## rhombohedral Li4SCl2 in No. 166
r²SCAN results
net spin moment: 0.00 Bohr magnetons per atom

## monoclinic Tl4CaBr6 in No. 12
r2SCAN+rVV10 results
net spin moment: 0.00 Bohr magnetons per atom

## rhombohedral LaWN3 in No. 160
r²SCAN results
net spin moment: 0.00 Bohr magnetons per atom

## rhombohedral LiBi2SbO6 in No. 146
HSE results
net spin moment: 0.00 Bohr magnetons per atom

## CsRh3S6 in P-31m
r²SCAN results
remark: the magnetic order is undecided
net spin moment: 0.00 Bohr magnetons per atom

## PdGeS3 in C2/m
r2SCAN+rVV10 results
net spin moment: 0.00 Bohr magnetons per atom

## cotunnite-type SrH2
optB86b-vdW results
net spin moment: 0.00 Bohr magnetons per atom

## cubic ScNb3Ru4 in No. 229
r²SCAN results
net spin moment: 0.00 Bohr magnetons per atom